Simulation summary

Formula & Symmetry & Functional & Result \\
\hline
Sr$_2$NbN$_3$ & C2/c, no. 15 & r2SCAN & m$_e$* (DOS) 4.3 mₑ; N$_c$ at 300 K 2.2e+20 cm^-3; spacing of the two lowest CBs 0.00 eV; hole effective mass 2.5 mₑ; DOS effective mass m*$_{DOS}$ (holes) 2.8 mₑ; effective density of states at the valence band edge at 300 K 1.2e+20 cm^-3 \\
Cs4UGe8O20 & P21/c & r²SCAN+U & m$_e$* (DOS) 0.41 mₑ; N$_c$ at 300 K 6.6e+18 cm^-3; CB1–CB2 separation within the CBM spin channel 0.41 eV; absolute energy difference between the majority- and minority-spin conduction band edges 0.02 eV; DOS effective mass m*$_{DOS}$ (holes) 13 mₑ; effective density of states at the valence band edge at 300 K 1.2e+21 cm^-3 \\